Compound & Case & Functional & Remark & Long-range migration barrier from the deepest site (charge +1) [eV] \\
\hline
interstitial hydrogen in amorphous InGaZnO$_4$ quenched at 3 K/ps & simulation cell of 168 atoms, sample ID 3 & r²SCAN & a learned potential made the glass; the activation energy is too high, to judge by measurements & 1.12 \\